DFT results

transition-state theory on optB88-vdW//r2SCAN+rVV10 run on methyl-functionalized amorphous SiO2 (model of SiOCH) with 2.8 Si-CH3/nm² and 1.4 OH/nm², reaction FC6H4NH2 → C6H5FN* + H* (by N-H scission, opening one of the surface's Si-O bonds), 1.45 nm² cell, gas at 10 Pa (remark: r2SCAN+rVV10 missed its lab check on sticking probabilities; one patch of a glass that a learned potential made; the product can fall back, so it assumes a further step that takes 1 s; the slab may have a lower form) finished: log10 of the net rate per site in s⁻¹ at 150 °C, ignoring competing reactions = -8.3, log10 of the net rate per site in s⁻¹ at 250 °C, ignoring competing reactions = -9.3, log10 of the net rate per site in s⁻¹ at 350 °C, ignoring competing reactions = -10.0, log10 of the net rate per site in s⁻¹ at 450 °C, ignoring competing reactions = -10.5
transition-state theory on rev-vdW-DF2//r2SCAN+rVV10 run on bare W(110), reaction AlMe2(OiPr) → AlC4H10O* + CH3* (AlMe2(OiPr) = isopropoxodimethylaluminium) at a full inhibitor layer of bis(dimethylamino)dimethylsilane (bound by SiMe2(NMe2)2 → SiC4H12N* + C2H6N*; 1.3 per nm²), less one molecule per cell,, 1.48 nm² cell, gas at 10 Pa (remark: not checked against measurements; the product can fall back, so it assumes a further step that takes 1 s; with estimated vibrations) finished: log10 of the net rate per site in s⁻¹ at 150 °C, ignoring competing reactions = 3.4, log10 of the net rate per site in s⁻¹ at 250 °C, ignoring competing reactions = 2.7, log10 of the net rate per site in s⁻¹ at 350 °C, ignoring competing reactions = 2.3
transition-state theory on r2SCAN+rVV10 run on clean ruthenium (0001) surface, reaction [C4H9S]* + MoO2Cl2 → Cl* + [C4H9S]MoO2Cl* at a full inhibitor layer of butanethiol (bound by BuSH → C4H9S* + ½ H2; 5.7 per nm²), less one molecule per cell,, 1.57 nm² cell, gas at 10 Pa (remark: not checked against measurements; from a constrained structure, not a true saddle; the adsorbed precursor is ionized, so this holds only at about one per cell; the separated products may be too high; the top may be a constrained point on the way into the layer; with estimated vibrations) finished: log10 of the net rate per site in s⁻¹ at 250 °C, ignoring competing reactions = -0.5, log10 of the net rate per site in s⁻¹ at 400 °C, ignoring competing reactions = -0.5, log10 of the net rate per site in s⁻¹ at 550 °C, ignoring competing reactions = -0.4
transition-state theory on rev-vdW-DF2//r2SCAN+rVV10 run on amorphous Si3N4 surface with 4.3 NH2 nm⁻² and 4.3 NH nm⁻², reaction N-H* + RuCpEt(CO)2 → N-RuEt(CO)2* + CpH (RuCpEt(CO)2 = dicarbonyl(cyclopentadienyl)(ethyl)ruthenium) at a full inhibitor layer of acetic acid (bound by AcOH + NH2* → C2H3O2* + NH3; 4.3 per nm²), 1.16 nm² cell, gas at 10 Pa (remark: not checked against measurements; its edge-sharing tetrahedra may be unusually reactive; one patch of a glass that a learned potential made; the slab has a lower form; with estimated vibrations) finished: log10 of the net rate per site in s⁻¹ at 150 °C, ignoring competing reactions = -27.1, log10 of the net rate per site in s⁻¹ at 250 °C, ignoring competing reactions = -22.3, log10 of the net rate per site in s⁻¹ at 350 °C, ignoring competing reactions = -18.9